Computed values

IrPTe (space group P213) by r2SCAN+D3(BJ)-ATM -> volume per atom 18.4 Å3/atom
ScGeIO6 (space group P312), on the lattice of ScPbIO6 by hybrid DFT (HSE06) (remark: without LO-TO splitting) -> highest phonon wavenumber at q = 0 (without LO–TO splitting) 677 cm^-1
BaAuSeF (space group P4/nmm) by SG4 -> hole eff. mass (directional harmonic avg.) 0.428 mₑ
zinc-blende ZnS, under biaxial strain of -0.5% in the (111) plane by MS-PBEl (remark: doubtful: the pseudopotential, basis or grid may have caused an error) -> E_strain 0.578 meV atom⁻¹, average in-plane stress (σxx + σyy)/2 (tensile > 0) -0.840 GPa
BaMg2As2 (space group I4/mmm) by PET-OMAD-S (machine-learned potential) -> GH 26.09 GPa, VRH Young's modulus 64.65 GPa, C11 112.5 GPa, C12 7.02 GPa, C13 13.45 GPa, C33 81.63 GPa
ZrSi2C3 (space group Imm2), uniaxially strained by -3% along [010] by DFT (r2SCAN) -> computed band gap 0.74 eV
Y4Sb3As (space group Pm-3m) by PET-OMAD-S (machine-learned potential) -> GH 36.80 GPa, VRH Young's modulus 91.77 GPa, maximum zone-centre phonon frequency ω_max of the modelled cell 183.6 cm^-1, mixing energy relative to YSb and YAs in the Fm-3m structure 38.54 meV atom⁻¹, polycrystalline Poisson's ratio ν (Hill average) 0.247, speed of sound (longitudinal, polycrystalline) 4.266 km s⁻¹
ZnGa2Se2Te2 (space group P1) by DFT-PBEsol -> K0 38 GPa